[r²SCAN0] BaPb3S2Se4Sr2 [#5]: energy of mixing from BaSr2Pb3S6 and BaSr2Pb3Se6 in the C2/m structure = 7.148 meV/atom